Simulation summary

At the hybrid DFT (HSE06) level, HgZn$_{6}$Se$_{3}$Te$_{4}$ (R3m) shows a conduction-band effective mass of 0.11 m₀.
At the DFT (LDA) level, In2SiS (R-3m) shows a computed band-gap energy of 0.0 eV.
At the BEEF-vdW level, C11b PdZr$_{2}$ shows a min. optical phonon freq. at Γ (imag. as negative) of 118.4 1/cm.
At the r2SCAN+rVV10 level, Cd$_{4}$MgS$_{2}$Se$_{3}$ (R3m) shows a conduction-band effective mass of 0.14 m₀.
At the MACE-MPA-0 (machine-learned potential) level, W$_{3}$MnB$_{8}$ (Fmmm) (remark: not the ground state) shows a G$_{H}$ of 150.6 GPa, an E$_{Hill}$ of 367.7 GPa, a Γ-point frequency of the computational cell's topmost phonon branch of 905.9 1/cm, a polycrystalline Poisson's ratio ν (Hill average) of 0.221, a longitudinal sound speed in the polycrystalline material of 6.107 km s⁻¹ and a speed of sound (shear waves, polycrystal) of 3.656 km s⁻¹.
At the hybrid DFT (HSE06) level, TaK$_{7}$O$_{6}$ (R3) shows a computed band-gap energy of 3.5 eV.
At the hybrid DFT (HSE06) level, RuTa$_{5}$ (Cmmm) (+3% uniaxial strain along [100]) shows a DOS near E$_{F}$ (about ±0.2 eV) of 0.632 states/eV per atom, a ΔE vs. the undeformed cell of 7.645 meV atom⁻¹ and a uniaxial tensile stress (negative in compression) of 5.456 GPa.
At the DFT (r2SCAN) level, dicesium hexachloroplutonate (Cs$_{2}$PuCl$_{6}$) (P-3m1) (+0.8% biaxial strain in the (11-20) plane) shows a max. atomic spin moment m$_{s}$ of 3.850 μB, a ΔE vs. the undeformed cell of 0.330 meV atom⁻¹ and an avg. in-plane stress (+ = tension) of 0.198 GPa.